Computed values

We ran r2SCAN on a Ga atom (bonded to 4 O; 3.47 Å from the defect) at an O vacancy holding one H (charge +1; as H on metal; the missing O was bonded to 2 In and 2 Zn; nearest metals In at 2.2 Å, Zn at 2.3 Å, Zn at 3.2 Å, In at 3.3 Å and Ga at 3.5 Å) in low-density non-crystalline InGaZnO4 (mass density 5.24 g/cm³) (remark: such values missed their lab check; a learned potential made the glass; includes a lasting rearrangement of the glass) and found that its quadrupole interaction constant C_Q of the ⁷¹Ga nucleus is 16.9 MHz and its asymmetry parameter η of the electric field gradient tensor is 0.53.